compound	space group	method	ΔE_f [eV/atom]
Mn₂Pt₅Zn	P4/mmm	r²SCAN	-0.6